Simulation summary

## AuSn2 (space group R-3m)
HSE06 results
remark: doubtful
electronic density of states near the Fermi level (within about 0.2 eV): 0.480 states/eV per atom
⟨vF⟩: 10.52 10⁵ m/s

## NiAs-type PtSn
rVV10 results
electronic density of states near the Fermi level (within about 0.2 eV): 0.415 states/eV per atom
⟨vF⟩: 9.293 10⁵ m/s

## NiIn4 (space group Pm-3m)
rev-vdW-DF2 results
electronic density of states near the Fermi level (within about 0.2 eV): 0.584 states/eV per atom

## Sr2IrRhIn4 (space group Amm2)
HSEsol results
electronic density of states near the Fermi level (within about 0.2 eV): 0.405 states/eV per atom

## Ge2Si2C (space group R3m), +2.4% biaxial strain in (0001), no Poisson relaxation
SCAN results
electronic density of states near the Fermi level (within about 0.2 eV): 0.096 states/eV per atom

## VSb2 (space group I4/mcm), ε_biax = -1% in the (110) plane
LDA results
electronic density of states near the Fermi level (within about 0.2 eV): 0.812 states/eV per atom
ΔE vs. the undeformed cell: 2.997 meV atom⁻¹
average in-plane normal stress (+ tensile, − compressive): -2.603 GPa

## PdCu4Sn (space group F-43m)
TPSS results
electronic density of states near the Fermi level (within about 0.2 eV): 0.485 states/eV per atom

## TiMo3 (space group Fm-3m)
PBEsol+SOC results
electronic density of states near the Fermi level (within about 0.2 eV): 0.770 states/eV per atom
⟨vF⟩: 5.725 10⁵ m/s

## Ge3C (space group R3m), uniaxial strain ε = -1.5% along [11-20]
r2SCAN results
remark: doubtful: the average over energy may be far from the value at the Fermi level itself, and can even change the other way
electronic density of states near the Fermi level (within about 0.2 eV): 0.116 states/eV per atom

## Cu2PtNiAl2 (space group P4mm)
AM05 results
electronic density of states near the Fermi level (within about 0.2 eV): 0.415 states/eV per atom

## BeHgPb2As4 (space group I-42m), in the BeHgSn2As4 lattice
HSE06 results
electronic density of states near the Fermi level (within about 0.2 eV): 0.045 states/eV per atom

## CaYPt2 (space group P4/mmm)
PBEsol results
electronic density of states near the Fermi level (within about 0.2 eV): 0.420 states/eV per atom
⟨vF⟩: 7.045 10⁵ m/s

## SrAu3 (space group R-3m), on the lattice of SrZn3
PBEsol results
electronic density of states near the Fermi level (within about 0.2 eV): 0.261 states/eV per atom
⟨vF⟩: 7.733 10⁵ m/s
Drude plasma energy ħω_p averaged over directions: 4.645 eV
unscreened plasma energy in the basal plane: 5.331 eV
ωp ∥ c: 2.808 eV
mean ρ0 × λ over crystal directions: 20.58 10⁻¹⁶ Ω m²

## LaPt2Sn (space group R-3m), on the lattice of LaPt2Ga
WC+SOC results
electronic density of states near the Fermi level (within about 0.2 eV): 0.571 states/eV per atom
⟨vF⟩: 5.664 10⁵ m/s

## Zr2AgGa (space group P4/mmm)
r2SCAN results
electronic density of states near the Fermi level (within about 0.2 eV): 0.850 states/eV per atom
⟨vF⟩: 3.835 10⁵ m/s
Drude plasma energy ħω_p averaged over directions: 4.818 eV
unscreened plasma energy in the basal plane: 5.423 eV
mean ρ0 × λ over crystal directions: 10.08 10⁻¹⁶ Ω m²
resistivity–mean free path product in the basal plane: 7.681 10⁻¹⁶ Ω m²

## TaNbWMo (space group P4mm)
r2SCAN results
electronic density of states near the Fermi level (within about 0.2 eV): 0.639 states/eV per atom
⟨vF⟩: 6.927 10⁵ m/s
Drude plasma energy ħω_p averaged over directions: 7.806 eV
unscreened plasma energy in the basal plane: 7.855 eV
ωp ∥ c: 7.708 eV
mean ρ0 × λ over crystal directions: 7.207 10⁻¹⁶ Ω m²

## Ga4Bi3As (space group R3m)
HSE06 results
electronic density of states near the Fermi level (within about 0.2 eV): 0.048 states/eV per atom

## MnCo2Al4 (space group R-3m)
BLYP results
remark: not the ground state
electronic density of states near the Fermi level (within about 0.2 eV): 0.426 states/eV per atom
degree of spin polarisation around EF: -14.88 %
largest local magnetic moment (spin contribution): 2.666 Bohr magnetons

## Hf2ZrSe4Te2 (space group P3m1), pressurized to 3 GPa
r2SCAN+rVV10 results
electronic density of states near the Fermi level (within about 0.2 eV): 0.179 states/eV per atom

## NbWAlCu (space group Pmm2), in the NbWIrCu lattice
r2SCAN+SOC results
electronic density of states near the Fermi level (within about 0.2 eV): 0.615 states/eV per atom
⟨vF⟩: 3.209 10⁵ m/s

## AgIn (space group P-1)
PBEsol results
electronic density of states near the Fermi level (within about 0.2 eV): 0.280 states/eV per atom
Drude plasma energy ħω_p averaged over directions: 6.828 eV
mean ρ0 × λ over crystal directions: 12.88 10⁻¹⁶ Ω m²

## SrPd2Ga3 (space group P6/mmm)
r2SCAN+rVV10 results
electronic density of states near the Fermi level (within about 0.2 eV): 0.523 states/eV per atom

## Cd2PtAg (space group P4/mmm)
r2SCAN results
electronic density of states near the Fermi level (within about 0.2 eV): 0.322 states/eV per atom
Drude plasma energy ħω_p averaged over directions: 7.529 eV
unscreened plasma energy in the basal plane: 8.310 eV
ωp ∥ c: 5.653 eV
mean ρ0 × λ over crystal directions: 10.40 10⁻¹⁶ Ω m²
resistivity–mean free path product in the basal plane: 8.786 10⁻¹⁶ Ω m²

## YIrAl2 (space group Cmcm)
optB86b-vdW results
electronic density of states near the Fermi level (within about 0.2 eV): 0.640 states/eV per atom